{"compound": "O vacancy with added H near the interface of orthorhombic HfO2(100) on amorphous SiO2", "system": "0.3 Å into the orthorhombic HfO2 from interface 1", "method": "hybrid DFT (HSE06)", "remark": "one site in one model; includes a wider rearrangement of the stack; not checked against measurements", "binding energy (positive if bound) relative to interstitial H 6.4 Å into the amorphous SiO2 (Fermi level at the CBM of orthorhombic HfO2) [eV]": -0.02}